{"formula": "Ga5Sb3Se3", "sg": "Pmm2, no. 25", "xc": "DFT (PBEsol)", "lowest zone-centre optic mode frequency (negative when imaginary) [cm^-1]": 35.68}
{"formula": "CsBeCl3", "sg": "C2/m, no. 12", "xc": "r2SCAN+D4", "average high-frequency dielectric constant": 2.498, "mean long-wavelength refractive index": 1.581}
{"formula": "La4AsPBr4", "sg": "C2/m, no. 12", "xc": "HSE06+D3(BJ)", "density of electronic states g(E) within roughly 0.4 eV on either side of the Fermi level [states/eV per atom]": 0.256}
{"formula": "AuCoSe2", "sg": "P6_3/mmc, no. 194", "case": "using the AuCoS2 cell parameters", "xc": "HSE06 hybrid DFT", "lowest zone-centre optic mode frequency (negative when imaginary) [cm^-1]": -28.83}
{"formula": "ordered Mg0.75Zn0.25Se", "sg": "Amm2, no. 38", "xc": "r2SCAN meta-GGA", "electron band mass [mₑ]": 0.21}
{"formula": "CaCu2As2", "sg": "P-3m1, no. 164", "xc": "r2SCAN meta-GGA", "calculated density [g/cm³]": 5.504, "mean distance to the closest neighbouring atom [Å]": 2.527, "unit cell dimension a [Å]": 4.056, "c [Å]": 6.714, "average distance from the Cu site to its 4 nearest neighbors [Å]": 2.412}
{"formula": "Lu2Se3 (lutetium(III) selenide)", "sg": "P2_1/m, no. 11", "xc": "DFT (PBEsol)", "remark": "doubtful", "static dielectric constant κ": 18}
{"formula": "InS", "sg": "Fm-3m", "xc": "RPA@r2SCAN", "formation energy per atom [eV per atom]": -0.6, "experiment": "InS (Pnnm): formation enthalpy -33 kcal/mol (298 K)"}
{"formula": "Cs2MnF2Cl4", "sg": "I4/mmm, no. 139", "xc": "WC", "largest on-site spin moment [μ_B]": 2.749}
{"formula": "CuHg2InSe4", "sg": "I-42m", "case": "on the lattice of CuHg2GaSe4", "xc": "PET-OMat-S (machine-learned potential)", "remark": "without LO-TO splitting", "highest-frequency Γ mode without LO–TO splitting [cm^-1]": 205}
{"formula": "Cs2BaMnBr6", "sg": "P-3m1, no. 164", "xc": "r2SCAN meta-GGA", "calculated band gap E_g [eV]": 3.1}
{"formula": "ordered KSnTe0.5Se2.5", "sg": "P1, no. 1", "xc": "DFT (PBEsol)", "remark": "doubtful: it relaxed to a cell whose proportions differ from the given one's by over 8%; without LO-TO splitting", "highest-frequency Γ mode without LO–TO splitting [cm^-1]": 239}
{"formula": "TaZn3", "sg": "P4/mmm, no. 123", "xc": "DFT-LDA", "remark": "without LO-TO splitting", "highest-frequency Γ mode without LO–TO splitting [cm^-1]": 240}
{"formula": "ordered Mg0.25Cd0.75Se0.25Te0.75", "sg": "R3m, no. 160", "xc": "DFT (PBEsol)", "formation energy per atom [eV per atom]": -0.6}
{"formula": "NaAuBaTeSe", "sg": "P2, no. 3", "case": "-2.4% [010] uniaxial strain", "xc": "r2SCAN meta-GGA", "atomic volume [A^3/atom]": 33}
{"formula": "D022-Mn3Ga", "sg": "I4/mmm", "case": "-1% uniaxial strain along [001]", "xc": "r2SCAN+rVV10", "magnetic moment [μ_B/atom]": 0.5, "experiment": "unstrained Mn3Ga (D0_22, I4/mmm): saturation moment per atom 0.1 μB"}
{"formula": "InHBrI", "sg": "R3m", "case": "on the lattice of YHBrI", "xc": "DFT-LDA", "lowest zone-centre optic mode frequency (negative when imaginary) [cm^-1]": -55.52}
{"formula": "Y3AlO", "sg": "Pm-3m, no. 221", "xc": "MACE-MPA-0 (machine-learned potential)", "formation energy per atom [eV per atom]": -1.4}
{"formula": "Ru2Co2Ni", "sg": "P2/m", "case": "-1% biaxial strain in the (001) plane", "xc": "DFT (PBEsol)", "remark": "without LO-TO splitting", "highest-frequency Γ mode without LO–TO splitting [cm^-1]": 282}
{"formula": "Ba2Zn3S5", "sg": "Cmmm", "xc": "DFT (PBEsol)", "remark": "without LO-TO splitting", "highest-frequency Γ mode without LO–TO splitting [cm^-1]": 337}
{"formula": "Zr4FeNi", "sg": "I422", "xc": "BLYP", "remark": "doubtful: it includes the strain energy of another functional's geometry", "mixing enthalpy with respect to I4/mcm Zr2Ni and I4/mcm Zr2Fe [meV atom⁻¹]": 12.06}
{"formula": "KAgSe", "sg": "Cmcm, no. 63", "xc": "r2SCAN meta-GGA", "formation energy per atom [eV per atom]": -0.8}
{"formula": "Hf2Ti2N3", "sg": "Imm2, no. 44", "xc": "r2SCAN+SOC", "formation energy per atom [eV per atom]": -1.6}
{"formula": "PbNb2O6 (lead metaniobate)", "sg": "C2/m, no. 12", "case": "+3% biaxial strain in (001), no Poisson relaxation", "xc": "MACE-MPA-0 (machine-learned potential)", "energy relative to the unstrained structure [meV atom⁻¹]": 19.96, "direction-averaged in-plane stress σ_ip (positive for tension) [GPa]": 6.505}